{"formula": "Ba2Co5Ge4", "sg": "C2/m", "xc": "r2SCAN", "elastic stiffness constant C11 [GPa]": 158, "elastic stiffness constant C12 [GPa]": 11.4, "elastic stiffness constant C13 [GPa]": 31.2, "elastic stiffness constant C22 [GPa]": 141, "elastic stiffness constant C23 [GPa]": 47.5, "elastic stiffness constant C33 [GPa]": 102}
{"formula": "MnPd8Te2", "sg": "No. 12", "xc": "r2SCAN", "elastic stiffness constant C46 [GPa]": -8.2}
{"formula": "C9H7AgBF4N7", "sg": "No. 11", "xc": "r2SCAN+rVV10", "elastic stiffness constant C46 [GPa]": -1.4}
{"formula": "Sr7La", "sg": "Fm-3m", "xc": "r2SCAN", "elastic stiffness constant C11 [GPa]": 18.3, "elastic stiffness constant C12 [GPa]": 11.1, "elastic stiffness constant C44 [GPa]": 14.1}
{"formula": "Nb2PdPt", "sg": "No. 65", "xc": "r2SCAN", "elastic stiffness constant C11 [GPa]": 402, "elastic stiffness constant C12 [GPa]": 164, "elastic stiffness constant C13 [GPa]": 99.9, "elastic stiffness constant C22 [GPa]": 379, "elastic stiffness constant C23 [GPa]": 161, "elastic stiffness constant C33 [GPa]": 415}
{"formula": "Ba6Sn7S20", "sg": "No. 15", "xc": "r2SCAN+rVV10", "elastic stiffness constant C46 [GPa]": 1.4}
{"formula": "AgSeO4", "sg": "No. 15", "xc": "r2SCAN", "elastic stiffness constant C44 [GPa]": 12.8, "elastic stiffness constant C55 [GPa]": 31.7, "elastic stiffness constant C66 [GPa]": 15.4, "elastic stiffness constant C15 [GPa]": -17.7, "elastic stiffness constant C25 [GPa]": 7.4, "elastic stiffness constant C35 [GPa]": -6.8}
{"formula": "Sr4Ge5Si2", "sg": "No. 10", "xc": "r2SCAN", "elastic stiffness constant C11 [GPa]": 86.8, "elastic stiffness constant C12 [GPa]": 24.7, "elastic stiffness constant C13 [GPa]": 30.5, "elastic stiffness constant C22 [GPa]": 99.7, "elastic stiffness constant C23 [GPa]": 24.6, "elastic stiffness constant C33 [GPa]": 92.4}